Simulation summary

Crystal & Symmetry & System & Functional & Remark & Isotropic hyperfine constant a of ⁵⁵Mn [MHz] & Uniaxial hyperfine parameter b of manganese-55 (defined by A∥ = a + 2b) [MHz] \\
\hline
Si2N2O & Cmc21 & Mn on Si's site, charge -1, spin 2, about C1 symmetry, nucleus: Mn with 1 O at 1.81 Å and 3 N at 1.87 to 1.96 Å, part of the defect and with the most spin & PBEsol on HSE06 geometries & transition-metal guests' couplings missed their lab check; the orbital term is left out, and may be large & -90.9 & -21.4 \\